Calculated properties

r2SCAN shifted to the HSE06 gap run on triclinic BaSrCaWO₆ (P1̄) finished: threshold energy for direct absorption of 1 per micrometer = 4.81 eV, theoretical absorption onset relative to the band gap = 0.30 eV, threshold energy for direct absorption of 10 per micrometer = 4.97 eV, absorption coefficient at 589 nm from direct transitions = 0.00 per μm, η_max of an ideal 0.5 μm thick solar cell (direct transitions only) = 0.0 %
r2SCAN meta-GGA run on tetragonal Y₂Ir₃CuGe₄ (P4̄m2) finished: principal component of the electric field gradient at the yttrium site = 4.04 ×10²¹ V/m², asymmetry parameter η of the Y EFG tensor = 0.47, principal component of the electric field gradient at the copper site = 3.47 ×10²¹ V/m², asymmetry parameter η of the Cu EFG tensor = 0.00, unsigned quadrupole coupling constant (QCC) of Cu = 18.5 MHz, highest Cu NQR frequency = 9.23 MHz
r2SCAN meta-GGA run on monoclinic CsCu₂Sc₃Se₆ (C2/m) finished: E above hull = 0.0 meV atom⁻¹, cohesive energy = 4.49 eV atom⁻¹, mass per unit volume = 4.93 g/cm^3
r2SCAN+rVV10 run on monoclinic C₃H₅N₇O₇ (Pc) finished: 2p orbital population per N atom (occupied states) = 2.6, barycentre of the filled part of the N 2p band referenced to the valence band edge Ev = -6.38 eV
r2SCAN meta-GGA run on monoclinic NiCu₃Ga₂ (C2/m) finished: mean atomic volume = 12 Å³ per atom
HSE06 hybrid DFT run on Rb2SrPu2O7 (I4/mmm) finished: theoretical E_gap = 2.3 eV
r2SCAN+U run on monoclinic LiGe₂MoO₆ (C2/c) finished: NN Ge–O separation = 1.72 angstrom, NN Li–O separation = 2.04 angstrom, NN Mo–O separation = 2.08 angstrom
r2SCAN meta-GGA run on tetragonal ThRu₄B₄ (I4₁/acd) finished: G = 141 GPa, Young's modulus E = 360 GPa, Poisson's coefficient ν = 0.27, mass per unit volume = 10.5 g/cm^3, bulk modulus (K) = 265 GPa, universal anisotropy index A^U = 0.07
r2SCAN meta-GGA run on monoclinic CoNb₄C₂S₄ (P2/m) finished: bulk modulus K = 132 GPa
r2SCAN+SOC run on Cs3AcAs2O6 (P-3m1) finished: Eg (r2SCAN+SOC) = 3.79 eV
r2SCAN+rVV10 run on monoclinic Fr₂US₃ (C2/m) finished: effective mass of holes in the a direction = 2.0 m_0, out-of-plane hole effective mass (⊥ ab) = 33 m_0
r2SCAN meta-GGA run on hexagonal SmNiP (P6₃/mmc) finished: imaginary part of the interband dielectric function at 0.5 eV = 19, imaginary part of the interband dielectric function at 0.75 eV = 21, imaginary part of the interband dielectric function at 1 eV = 19, imaginary part of the interband dielectric function at 1.25 eV = 18, imaginary part of the interband dielectric function at 1.5 eV = 18, imaginary part of the interband dielectric function at 2 eV = 11